Crystal	Case	Functional	Force on ruthenium directed back towards the surface at 132.71 fs [eV/Å]	Force on ruthenium directed back towards the surface at 177.47 fs [eV/Å]	Force on ruthenium directed back towards the surface at 234.12 fs [eV/Å]
Ru(10-10) without adsorbates	recoil ejection of Ru from the surface, PKA: outermost Ru, 8 Ru-Ru bonds to the surface, recoil energy 17.2 eV at polar angle 50° from the outward normal, random unblocked azimuth, 0.92 nm² cell, 0 K, single MD trajectory	r²SCAN molecular dynamics	1.44	0.46	0.26